crystal & system & method & remark & result \\
\hline
O vacancy with added H and F near the a-SiO$_2$/a-InGaZnO$_4$ interface (model 2) & distance from interface 1 into the amorphous InGaZnO$_4$: 3.2 Å & HSE06 hybrid DFT & one site in one model; not checked against measurements & binding energy (positive if bound) relative to a free H atom and a free F atom (Fermi level at the CBM of amorphous InGaZnO4) 7.39 eV \\
O vacancy with added H and F near the interface of amorphous HfO$_2$ on amorphous InGa$_3$Zn$_2$O$_8$ & distance from interface 1 into the amorphous InGa$_3$Zn$_2$O$_8$: 0.7 Å & HISS & one site in one model; includes a wider rearrangement of the stack; the passivant doesn't stay bonded at the defect; not checked against measurements & binding energy (positive if bound) relative to a free H atom and a free F atom (charge +1 before and after) 6.78 eV \\
an O vacancy with added H and F near the interface of amorphous Al2O3 on amorphous InGaZnO4 & 2.0 Å into the amorphous Al2O3 from interface 1 & r2SCAN meta-GGA & one site in one model; a lower structure may be missing; not checked against measurements & binding energy (positive if bound) relative to a free H atom and a free F atom (charge +2 before and after) 8.49 eV; binding energy (positive if bound) relative to a free H atom and a free F atom (Fermi level at the VBM of amorphous InGaZnO4) 8.49 eV; binding energy (positive if bound) relative to a free H atom and a free F atom (Fermi level at mid-gap of amorphous InGaZnO4) 8.49 eV; binding energy (positive if bound) relative to a free H atom and a free F atom (Fermi level at the CBM of amorphous InGaZnO4) 8.49 eV \\
O vacancy with added H and F near the interface of amorphous HfO$_2$ on amorphous InGaZn$_4$O$_7$ & distance from interface 1 into the amorphous InGaZn$_4$O$_7$: 0.6 Å & r2SCAN meta-GGA & one site in one model; not checked against measurements & binding energy (positive if bound) relative to a free H atom and a free F atom (charge +1 before and after) 6.26 eV; binding energy (positive if bound) relative to a free H atom and a free F atom (charge 0 before and after) 7.91 eV \\